Simulation summary

Zr (P63/mmc, No. 194), interstitial nitrogen diffusion, highest-energy TS for 3D migration, N neighbors: 4 Zr | r2SCAN | lower vibrational energy ħω of N perpendicular to the migration path (host atoms fixed) 65 meV | vibrational quantum of N for the higher of two modes orthogonal to the reaction coordinate (rigid host) 80 meV
NiSi (Pnma, No. 62), N at a vacancy trap on the Ni sublattice, N coordinated by 3 Si and 1 Ni | r2SCAN | lowest of the three local vibrational mode energies of N (host atoms fixed) 62 meV | second-lowest of the three local vibrational mode energies of N (host atoms fixed) 78 meV | ħω_max of the three N modes (fixed host) 81 meV
IrAl (Pm-3m, No. 221), interstitial nitrogen diffusion, at the top of the highest barrier on the 3D diffusion pathway, 2 Al and 3 Ir neighboring N | r2SCAN (remark: the real crystal is probably full of vacancies, unlike this ideal one) | lower vibrational energy ħω of N perpendicular to the migration path (host atoms fixed) 74 meV | vibrational quantum of N for the higher of two modes orthogonal to the reaction coordinate (rigid host) 107 meV